First-principles data

compound & space group & system & method & remark & result & observed \\
\hline
rhombohedral SrLaPTe & R3m, no. 160 & - & PBEsol & - & frequency of the highest optical mode at Γ in the computed cell 239.4 1/cm & - \\
tetragonal VTl$_{2}$F$_{4}$ & I4/mmm, no. 139 & +2.4% (001) biaxial strain, out-of-plane dimension fixed & PBEsol & - & DOS within ~0.2 eV of E$_{F}$ 0.512 states/eV per atom; degree of spin polarisation around E$_{F}$ 77.24 %; largest local magnetic moment (spin contribution) 2.125 μB; strain energy per atom 7.153 meV atom⁻¹; mean in-plane stress (negative in compression) 2.608 GPa & - \\
tetragonal V$_{2}$Pd$_{5}$Pt & I4/mmm, no. 139 & - & PBEsol & not the ground state & elastic constant C$_{13}$ 176.4 GPa; elastic constant C$_{33}$ 314.4 GPa; elastic constant C$_{44}$ 134.4 GPa; largest local magnetic moment (spin contribution) 1.312 μB; Hill-averaged Poisson ratio 0.304; polycrystalline longitudinal elastic wave velocity v$_{l}$ 5.432 km s⁻¹ & - \\
4H-silicon carbide & - & - & GW (G₀W₀@HSE06) & - & computed minimum direct band gap 4.693 eV & SiC (3C, F-43m): smallest direct gap 6.0 eV (298 K) \\
tetragonal MgCdZn$_{2}$S$_{4}$ & P$\bar{4}$2m, no. 111 & (001) biaxial strain, ε = +1% & HSE06 & - & average volume per atom 22.1 Å³ per atom & - \\
tetragonal WMoN & P4/nmm, no. 129 & - & PET-MAD-S 1.6 (machine-learned potential) & - & average volume per atom 12.0 Å³ per atom & - \\
orthorhombic YFe$_{2}$Si$_{2}$ & Fmmm, no. 69 & - & GAM & - & DOS within ~0.4 eV of E$_{F}$ 1.031 states/eV per atom & - \\
ZrAu2Zn & P4/mmm & - & r2SCAN & - & enthalpy of formation -0.45 eV atom⁻¹ & - \\